Calculated properties

Crystal & Space group & Case & Functional & Remark & Result \\
\hline
orthorhombic Ba2Au2Sn & Immm, No. 71 & -3% equibiaxial strain in (100) & r2SCAN & - & largest Ba–ligand distance in the first coordination shell 4.136 Å; strain perpendicular to the (100) plane 2.974 % \\
orthorhombic Ba2SrO3 & Immm, No. 71 & +1.5% uniaxial strain parallel to [010] & r2SCAN & - & largest Ba–ligand distance in the first coordination shell 2.810 Å; mean transverse strain ε_trans -0.366 % \\
monoclinic Tl2BaSn2Te4 & C2/m, No. 12 & -3% uniaxial strain parallel to [010] & r2SCAN & - & largest Ba–ligand distance in the first coordination shell 3.490 Å; mean transverse strain ε_trans 0.835 % \\
monoclinic BaHBrCl & Pm, No. 6 & +0.5% equibiaxial strain in (001) & r2SCAN & - & largest Ba–ligand distance in the first coordination shell 4.061 Å; strain perpendicular to the (001) plane -0.475 % \\
triclinic Ba2Te2SeS & P1, No. 1 & - & HSE06 & - & largest Ba–ligand distance in the first coordination shell 3.643 Å \\
monoclinic Ba2HgO2Br2 & C2/m, No. 12 & +1.2% uniaxial strain parallel to [001] & r2SCAN & - & largest Ba–ligand distance in the first coordination shell 2.644 Å; mean transverse strain ε_trans -0.309 % \\
Ba2Cu3AgO4 & C2/m & at 1.5 GPa & HSE06 & - & largest Ba–ligand distance in the first coordination shell 2.977 Å; dilatation ΔV/V -2.344 % \\
monoclinic Ba2SnPbO6 & C2/m, No. 12 & +1% uniaxial strain parallel to [100] & HSE06 & - & largest Ba–ligand distance in the first coordination shell 3.230 Å; mean transverse strain ε_trans -0.254 % \\
triclinic Ba3As2P4N8O6 & P-1, No. 2 & - & r2SCAN & - & largest Ba–ligand distance in the first coordination shell 3.168 Å \\
orthorhombic BaSr3Co2Pd2N2 & Fmmm, No. 69 & - & r2SCAN & - & largest Ba–ligand distance in the first coordination shell 2.828 Å \\
Ba2MgIn3 & Cm & +1.5% biaxial strain in the (001) plane & r2SCAN & doubtful: two programs disagree under PBEsol & largest Ba–ligand distance in the first coordination shell 4.476 Å \\
Ba4SbICl4 & Cm & +0.5% uniaxial strain along [010] & r2SCAN & - & largest Ba–ligand distance in the first coordination shell 3.790 Å \\
monoclinic BaTaNbO6 & Cm, No. 8 & +0.75% uniaxial strain parallel to [001] & r2SCAN & - & largest Ba–ligand distance in the first coordination shell 2.711 Å; mean transverse strain ε_trans -0.120 % \\
Ba3Ti2O7 & Fmm2 & at 7.5 GPa & PBEsol & - & largest Ba–ligand distance in the first coordination shell 2.781 Å; dilatation ΔV/V -5.277 % \\
orthorhombic BaIn2 & Imma, No. 74 & -1.5% equibiaxial strain in (001) & r2SCAN & - & largest Ba–ligand distance in the first coordination shell 4.379 Å; strain perpendicular to the (001) plane 1.325 % \\
orthorhombic Ba2MgInZn2Ga4 & C222, No. 21 & -1.5% equibiaxial strain in (001) & r2SCAN & - & largest Ba–ligand distance in the first coordination shell 3.606 Å; strain perpendicular to the (001) plane 1.022 % \\